Al at the Si position next to antisite Si on the N sublattice in β-Si3N4 (P6_3/m) (on the N site with 3 Si neighbours at a mean 1.74 Å, net spin 1 μB at charge -1 and 0 μB at charge -2) was studied in r²SCAN (remark: one charge is never the lowest (negative U); the pair isn't bound at some charges; such values missed their lab check), where its E_rel (q = -1, from the q = -2 geometry) equals 0.98 eV, its dimensionless Huang–Rhys coupling constant S for the defect relaxing in charge state -1 from its charge -2 geometry equals 24, its effective vibrational quantum ħΩ at charge -1 along the generalized coordinate Q between charge states -1 and -2 equals 35 meV, its E_rel (q = -2, from the q = -1 geometry) equals 1.00 eV, its dimensionless Huang–Rhys coupling constant S for the defect relaxing in charge state -2 from its charge -1 geometry equals 23 and its effective vibrational quantum ħΩ at charge -2 along the generalized coordinate Q between charge states -1 and -2 equals 37 meV.